Calculated properties

The etch step (*N)Si(OH)3 + H2O(g) + H2O(g) → *NH + H2O(g) + Si(OH)4(g) (H2O breaking the last Si-N back bond, with a second H2O as the proton's relay; once the site has reacted with 2 H2O) on a-Si₃N₄ surface model with 4.3 NH₂ sites and 4.3 NH sites per nm² (reacting Si initially has nearest neighbors O at 1.62, 1.64 and 1.64 Å and N at 1.75 Å and loses its bond to the one at 1.75 Å, 1.16 nm² cell) was studied in r2SCAN+rVV10 (remark: not checked against measurements; one patch of a glass that a learned potential made; one site of one small amorphous model; the surface is metastable, as it has a lower form), where its co-adsorption energy of both molecules before reaction (negative if bound) equals -1.33 eV.
Within r2SCAN+rVV10, the etch step HCl(g) → Cl (on 1 Ga) + H (on 1 As) (HCl splitting its H-Cl bond, starting over Ga and As) on bare GaAs(110) slab (in-plane cell area of 1.35 nm²) (remark: for a side route, as the step probably has no barrier; charges from the smooth valence density) is found to have a total Bader charge of the atoms that came from the gas (at the transition state) of -0.30 e.
Within HSE, Pca2₁ Hf₀.₅Zr₀.₅O₂ with 6.25% Al on cation sites and 3.12% Cl on anion sites (relaxed lattice parameters and positions (zero stress), one Hf₁₅Zr₁₅Al₂O₆₂Cl₂ SQS, no configurational averaging) (remark: not checked against measurements; uncertain, as one strain is very soft) is found to have a Hill bulk modulus of 157 GPa and a Hill shear modulus of 88 GPa.
the reaction Ni(Cp)* → Ni* + (Cp)* on Ni/Si-terminated NiSi(111) precovered with 10.4 O per nm² (1.16 nm² cell) was studied in RPBE//rev-vdW-DF2 (remark: the surface itself rearranges; the layer rearranges into a lower form than its reference; an adsorbed state may be short-lived; the layer has a lower arrangement that the search missed; the saddle has no imaginary mode on a rigid slab; counts from the reactant's rearranged layer; the top may be too high, as its layer is in a higher form than the reactant's; the search may have missed a lower arrangement of the layer; may include a further rebuilding of the surface), where its activation barrier from the adsorbed reactant equals 0.28 eV.
Within r2SCAN+rVV10, the band of the Ga-O stretch of O bonded to Ga and Si (one mode per cell) at the reacting site before the step O-SiH2(NHtBu)* + H2O → O-SiH2(OH)* + tBuNH2 (earlier: SiH2(NHtBu)2 binds at O-H and loses NHtBu as tBuNH2) on amorphous InGaZnO₄ with a surface OH density of 6.9 nm⁻² (simulation cell of 1.2 nm²) (remark: such values missed their lab check in r2SCAN+rVV10; one small patch, and a learned potential made the glass) is found to have a harmonic wavenumber of 534 cm-1.
the MoSi₂(110) surface step SiHI(a) → SiI(a) + H(a) (tetragonal phase, Mo/Si-terminated) was studied in harmonic transition-state theory on r2SCAN+rVV10//rev-vdW-DF2 (remark: the same calculation in rev-vdW-DF2 missed its lab check on barriers; only an estimate, as no saddle converged; further bonds break past the saddle), where its log10 of the forward rate constant in s⁻¹ (200 °C) equals 12.6, its log10 of the forward rate constant in s⁻¹ (300 °C) equals 12.6, its log10 of the forward rate constant in s⁻¹ (400 °C) equals 12.6 and its log10 of the backward rate constant in s⁻¹ (300 °C, per site at unit coverages) equals 10.8.
the dissociation of adsorbed (CH₃)₃CNH₂ into adsorbed CH₃C(CH₂)(CH₃)NH₂ and H on (CH₃)₃CN-precovered Mo(110) (2.9 (CH₃)₃CN per nm²) (A = 1.75 nm²) was studied in harmonic transition-state theory on RPBE//rev-vdW-DF2 (remark: may be too fast, as any rise to the separated fragments isn't counted; the reactant is unbound in this method, so this means little), where its log10 of the forward rate constant in s⁻¹ (200 °C) equals 1.0, its log10 of the forward rate constant in s⁻¹ (300 °C) equals 3.0 and its log10 of the forward rate constant in s⁻¹ (400 °C) equals 4.4.
Within ωB97M-V/SMD//B3LYP-D4, the acid-hydrolytic rupture of the Si–N linkage of SiF₃-NHSiH₃ (a molecular model of silicon nitride) by H₃O⁺ in aqueous media (explicit solvation by 6 further H2O, 1 mol dm⁻³ etchant, by an associative mechanism) (remark: this method missed its lab check) is found to have a Gibbs energy of the third intermediate relative to the separated reactants (adduct, 25 °C) of -8.8 kJ/mol and a Gibbs energy of the product complex relative to the separated reactants (25 °C) of -37.7 kJ/mol.